Computed values

Crystal	Symmetry	Case	Theory	Remark	Result
CuNiCl3I	P1	-	PBEsol	not the ground state	density of states within about 0.2 eV of the Fermi level 0.587 states/eV per atom; spin polarisation near the Fermi level -42.59 %; largest spin moment on one atom 1.426 μB
PtPd2NiGe4	Pm	uniaxial [001] strain of +4.5%, laterally clamped	SOGGA	-	density of states within about 0.2 eV of the Fermi level 0.327 states/eV per atom; energy relative to the unstrained cell 18.42 meV/atom; uniaxial stress, positive in tension 8.414 GPa
1T-TiS2	P-3m1	-	rev-vdW-DF2	-	density of states within about 0.2 eV of the Fermi level 0.180 states/eV per atom; mean Fermi velocity 2.914 10⁵ m/s; shear modulus (Hill average) 31.40 GPa; Young's modulus (Hill average) 75.30 GPa; energy relative to the C2/m structure -196.9 meV/atom; Poisson's ratio (Hill average) 0.199
Pt4NiCu5	P4/mmm	-	TM	-	density of states within about 0.2 eV of the Fermi level 0.973 states/eV per atom; spin polarisation near the Fermi level -23.45 %; largest spin moment on one atom 0.350 μB